Computed values

HSE06 gives an O vacancy near the interface of amorphous Al2O3 on β-Ga2O3(-201) (3.3 Å into the β-Ga2O3 from interface 1, at a site bonded to 3 Ga) (remark: one site in one model; shallow levels aren't counted) a stable charge with the Fermi level at the VBM of β-Ga2O3 of 2 e and a stable charge with the Fermi level at the CBM of β-Ga2O3 of 0.00 e.

RPBE on rescaled rev-vdW-DF2 geometries predicts that S diffusion away from the bulk at the Sc-terminated ScSi(010) surface (axes c < a < b, 1.7 S atoms/nm², from its most stable site up to 2.15 Å deep to that on the surface) (remark: not checked against measurements; run without spin, though it may be magnetic; metastable, as a structure with a displaced host atom lies over 1 eV lower; a whole plane shifted sideways, so it may depend on the slab's size; a lower route may have been missed; the saddle leads to a state with a displaced host atom; not the effective barrier, as the route passes a lower minimum that would trap the atom) has an energy of the saddle point relative to the starting site (without zero-point energy) of 0.01 eV.

ωB97M-V/C-PCM//B3LYP-D4 with no outer waters gives the binding of neutral C7H6O3 to [TaO(OH)3(H2O)2] in water yielding [Ta(C7H4O3)(OH)3(H2O)] and 2 H2O (ligand, in any protonation state: salicylate) (remark: not checked against measurements, and ωB97M-V/SMD's mean absolute error on binding constants is 9.3 log units) a log10 of the equilibrium constant at 25 °C of 9.4.

r2SCAN+rVV10 predicts that the etch step NF3(g) → F (on 1 Ga) + NF2 (on 1 Sb) (NF3 breaking its N-F bond) on unpassivated GaSb(110) surface (1.58 nm² cell) has a F-N distance at the transition state (a bond that the reaction breaks) of 1.58 Å and a lower bound on the transition state's imaginary frequency of 312 cm-1.